Compound & Symmetry & System & Functional & Surface energy [J/m2] \\
\hline
NdRhCu & Pnma & (210) surface & DFT-r2SCAN & 1.14 \\
Sc$_2$Ni$_2$Zn & P4/mbm & (221) surface, spin polarisation off & DFT-r2SCAN & 1.48 \\
K$_2$GeAs$_2$ & Ibam & (110) surface & r2SCAN+rVV10 & 0.33 \\
TlAgHgSe$_3$ & Cm & (20$\bar{1}$) surface & r2SCAN+rVV10 & 0.36 \\